- SnCd2Se2Te (space group P3m1), S on the Se site (SSe) (next to 3 Cd and 3 Sn), substitution level 1/8: PBEsol substitution energy 0.0 eV
- W3MoSe6Te2 (space group Pmm2), Sb on the Te site (SbTe), substitution level 1/4: PBE+D3(BJ) substitution energy 1.2 eV
- Mg4AsCl5 (space group P31m), S substituting for Cl (site 2 of 2), 1 in 15: PBEsol substitution energy 2.3 eV
- Nb2Cr2CN (space group P4mm), W on the Nb site (WNb) (next to 4 C and 1 N), substitution level 1/8: r²SCAN+rVV10 (remark: doubtful: it includes the strain energy of another functional's geometry) substitution energy 1.1 eV